DFT results

HSE06 run on molybdenite (molybdenum disulfide) [P6_3/mmc, #194], O–C defect pair (O(S)–C(S)) (remark: C_S–O_S(0) has its parts in two layers; shallow levels aren't counted) finished: highest thermodynamically stable charge state = 0 e
HSE06 run on 4H-silicon carbide [P6_3mc, #186], N–F defect pair (N(C)–F(C)) (remark: F_C–N_C(+4) may not be converged; shallow levels aren't counted) finished: highest thermodynamically stable charge state = 4 e
HSE06 run on monoclinic gallium oxide, vacancy–Mg defect pair (V(O)–Mg(Ga)) (remark: shallow levels aren't counted) finished: highest thermodynamically stable charge state = 1 e, minimum stable defect charge q = -1 e
HSE06 run on silicon (Si), Pt–In defect pair (Pt(Si)–In(Si)) (remark: shallow levels aren't counted) finished: highest thermodynamically stable charge state = 1 e, minimum stable defect charge q = -1 e